Computed values

formula; space group; system; theory; calculated energy band gap [eV]
TiZr4S3Se7; P3m1, trigonal; -; HSE06+D3(BJ); 0.52
Sn3Ge3Se2Te4; Cm; at 4.5 GPa; HSE06 hybrid DFT; 0.31
Cu2SnBr6; R-3, rhombohedral; -; DD-RSH-CAM; 2.66
carbon dioxide (CO2); Pnma, orthorhombic; at 2 GPa; M06-2X; 11.17